Simulation summary

(010)-oriented ZrSn$_2$ surface (Fddd), terminated by Sn over Zr
functional: r²SCAN
half the trace of the surface stress tensor (tensile positive): 0.7 N/m

(011)-oriented Tb$_2$Ni$_2$Zn surface (Immm), terminated by half a layer of Zn over Ni
functional: r²SCAN
half the trace of the surface stress tensor (tensile positive): 1.4 N/m